At the PBE level, WTi2VO8 in C222 (under uniaxial strain of +2.4% in the [010] direction) shows a D(E) averaged from about 0.4 eV below to about 0.4 eV above EF of 0.503 states/eV per atom, a spin polarization ratio near the Fermi energy of 54.67 % and a largest atomic spin magnetic moment of 1.740 μ_B.

At the PBE level, NiVTe4 in P21/m (under uniaxial strain of +2.4% in the [010] direction) shows a D(E) averaged from about 0.4 eV below to about 0.4 eV above EF of 0.580 states/eV per atom.

According to r2SCAN, Ag5Cu2Al5 in P3m1 (in the Ag5Cu2In5 lattice) (remark: doubtful: a control may not isolate what it is meant to, or may not be quite as described) has a D(E) averaged from about 0.4 eV below to about 0.4 eV above EF of 0.349 states/eV per atom.

At the LDA level, Pb8C7Ge in P3m1 (at 6 GPa) shows a D(E) averaged from about 0.4 eV below to about 0.4 eV above EF of 0.205 states/eV per atom.

At the vdW-DF2 level, Co2Ge in Pnma (under biaxial strain of +2% in the (010) plane) shows a D(E) averaged from about 0.4 eV below to about 0.4 eV above EF of 1.020 states/eV per atom, a spin polarization ratio near the Fermi energy of -28.43 % and a largest atomic spin magnetic moment of 0.680 μ_B.

According to LDA, GaB5N3P3 in Amm2 has a D(E) averaged from about 0.4 eV below to about 0.4 eV above EF of 0.290 states/eV per atom.

According to revPBE, InSb in Pa-3 has a D(E) averaged from about 0.4 eV below to about 0.4 eV above EF of 0.195 states/eV per atom.

According to PBEsol, Ti3NbN4 in R-3m has a D(E) averaged from about 0.4 eV below to about 0.4 eV above EF of 0.414 states/eV per atom.

According to LDA, Ta3Nb2VN6 in P3 (+2.4% biaxial strain in (0001), no Poisson relaxation) has a D(E) averaged from about 0.4 eV below to about 0.4 eV above EF of 0.171 states/eV per atom.

At the PBE level, Ba2LaCu3O7 in Pmmm (-3% biaxial strain in the (001) plane) shows a D(E) averaged from about 0.4 eV below to about 0.4 eV above EF of 0.323 states/eV per atom.

According to PBE, VMnAlC in P-3m1 (P3m1 order with 0% unlike pairs) has a D(E) averaged from about 0.4 eV below to about 0.4 eV above EF of 0.569 states/eV per atom, a spin polarization ratio near the Fermi energy of -8.93 %, a largest atomic spin magnetic moment of 2.200 μ_B and a relative energy vs. P-6m2 ordering of -19.00 meV/atom.

According to SCAN, In6Sb5N in P31m has a D(E) averaged from about 0.4 eV below to about 0.4 eV above EF of 0.086 states/eV per atom.

At the vdW-DF-C09 level, W3MoS4Te4 in Pm shows a D(E) averaged from about 0.4 eV below to about 0.4 eV above EF of 0.286 states/eV per atom.

According to r2SCAN, MgRh4O8 in R3m has a D(E) averaged from about 0.4 eV below to about 0.4 eV above EF of 0.503 states/eV per atom.

According to PW91, HfNbN2 in Ama2 has a D(E) averaged from about 0.4 eV below to about 0.4 eV above EF of 0.371 states/eV per atom.

According to PBE+D3(BJ), TaMo3Se8 in Imm2 (+1% biaxial strain in (010), no Poisson relaxation) (remark: doubtful) has a D(E) averaged from about 0.4 eV below to about 0.4 eV above EF of 0.265 states/eV per atom.

At the r2SCAN level, Pb3C2Ge in P3m1 (at 1 GPa) shows a D(E) averaged from about 0.4 eV below to about 0.4 eV above EF of 0.196 states/eV per atom.

At the PBEsol level, Be3MnAu3Hg in R3 (under biaxial strain of +1.5% in the (0001) plane) shows a D(E) averaged from about 0.4 eV below to about 0.4 eV above EF of 0.349 states/eV per atom, a largest atomic spin magnetic moment of 3.706 μ_B, an E_strained − E_unstrained of 3.532 meV/atom and an average in-plane normal stress (+ tensile, − compressive) of 2.749 GPa.

According to WC, ordered Ga0.125Al0.875As in C2/m (under uniaxial strain of -0.75% in the [100] direction) has a D(E) averaged from about 0.4 eV below to about 0.4 eV above EF of 0.225 states/eV per atom.

According to RPBE, ZrP2 in Pnma (uniaxially strained by +3% along [010], zero transverse strain) has a D(E) averaged from about 0.4 eV below to about 0.4 eV above EF of 0.173 states/eV per atom.

At the PBE level, Pd7Se2 in P21/c (-3.6% biaxial strain in the (010) plane) shows a D(E) averaged from about 0.4 eV below to about 0.4 eV above EF of 0.582 states/eV per atom.

At the r2SCAN level, La5AgPb3 in P63/mcm (under biaxial strain of +0.8% in the (10-10) plane) shows a D(E) averaged from about 0.4 eV below to about 0.4 eV above EF of 0.857 states/eV per atom, an E_strained − E_unstrained of 0.905 meV/atom and an average in-plane normal stress (+ tensile, − compressive) of 0.580 GPa.

According to rev-vdW-DF2, Nb2WMoSe8 in Pmm2 has a D(E) averaged from about 0.4 eV below to about 0.4 eV above EF of 0.560 states/eV per atom.

According to PBEsol, In2NAs in P3m1 has a D(E) averaged from about 0.4 eV below to about 0.4 eV above EF of 0.158 states/eV per atom.

At the rSCAN level, rutile VO2 in P42/mnm (without spin polarization) shows a D(E) averaged from about 0.4 eV below to about 0.4 eV above EF of 0.785 states/eV per atom.

At the r2SCAN level, ordered Ta0.5Nb0.5C in P-6 (in the TaNbN2 lattice) shows a D(E) averaged from about 0.4 eV below to about 0.4 eV above EF of 0.473 states/eV per atom.

At the revPBE level, NbW2Mo in C2/m (ordered, space group C2/m, 67% unlike pairs) shows a D(E) averaged from about 0.4 eV below to about 0.4 eV above EF of 0.445 states/eV per atom.

At the LDA (VWN) level, Sn5Si6 in C2/c (at 8 GPa) shows a D(E) averaged from about 0.4 eV below to about 0.4 eV above EF of 0.437 states/eV per atom.

At the PBE level, CoNi3Si8 in Pmmm (under biaxial strain of +1% in the (001) plane) shows a D(E) averaged from about 0.4 eV below to about 0.4 eV above EF of 0.220 states/eV per atom, an E_strained − E_unstrained of 2.205 meV/atom and an average in-plane normal stress (+ tensile, − compressive) of 2.681 GPa.

According to RPBE+U, Na2Mn3NbO8 in R-3m (remark: not the ground state) has a D(E) averaged from about 0.4 eV below to about 0.4 eV above EF of 0.295 states/eV per atom, a spin polarization ratio near the Fermi energy of 100 % and a largest atomic spin magnetic moment of 3.936 μ_B.

At the PBE+D3(BJ) level, Nb3MoS8 in Cm (under biaxial strain of +1.2% in the (100) plane) shows a D(E) averaged from about 0.4 eV below to about 0.4 eV above EF of 0.522 states/eV per atom, an E_strained − E_unstrained of 3.629 meV/atom and an average in-plane normal stress (+ tensile, − compressive) of 2.889 GPa.

According to LDA, Ti7PdSi8 in Pm has a D(E) averaged from about 0.4 eV below to about 0.4 eV above EF of 0.577 states/eV per atom.